DFT results

Calculations on tetragonal MgRh₄CoGa₂ (P4/mmm) (+1.2% [001]/[110] shear strain) with HISS yield a magnetic moment of 0.4 μ_B/atom.

With TPSS, we obtain for rhombohedral NiPtO₃ (R3̄) a magnetic moment of 0.0 μ_B/atom.

Calculations on triclinic C₃₀H₁₆N₉ (P1̄) (at a pressure of 1 GPa) with BEEF-vdW yield a magnetic moment of 0.0 μ_B/atom.

Calculations on tetragonal HfTaMn₂ (I4₁/amd) with r2SCAN yield a magnetic moment of 0.1 μ_B/atom.